Simulation summary

When the reaction OH* + PhSH → SPh* + H2O (PhSH = benzenethiol) on SiOCH model surface of methylated a-SiO2 (2.8 Si-CH3/nm², 1.4 OH/nm²) (1.45 nm² cell, gas at 10 Pa) is calculated with transition-state theory on rev-vdW-DF2//r²SCAN+rVV10 (remark: this method missed its lab check on sticking probabilities; one patch of a glass that a learned potential made; the slab may have a lower form), the activation energy of the reaction from the adsorbed state, from the local Arrhenius slope at 250 °C is 1.70 eV, the log k (base 10, k in s⁻¹) for the surface reaction from the adsorbed state at 250 °C is -4.6, the log10 of the back-reaction rate constant in s⁻¹ at 250 °C is 4.1 and the base-10 logarithm of the reactive sticking coefficient, 250 °C is -15.2.
When the reaction WCl5 → WCl4* + Cl* at a full inhibitor layer of bis(dimethylamino)dimethylsilane (bound by SiMe2(NMe2)2 → SiC4H12N* + C2H6N*; 1.1 per nm²), less one molecule per cell, on bare TiN(100) (1.78 nm² cell, gas at 10 Pa) is calculated with transition-state theory on optB88-vdW//r²SCAN+rVV10 (remark: not checked against measurements; its electronic state is in doubt; with estimated vibrations), the activation energy of the reaction from the adsorbed state, from the local Arrhenius slope at 400 °C is 0.91 eV, the log k (base 10, k in s⁻¹) for the surface reaction from the adsorbed state at 400 °C is 6.4, the log10 of the back-reaction rate constant in s⁻¹ at 400 °C is 5.6 and the log10 of the gross forward rate per site in s⁻¹ at 400 °C, not corrected for the reverse reaction is 4.0.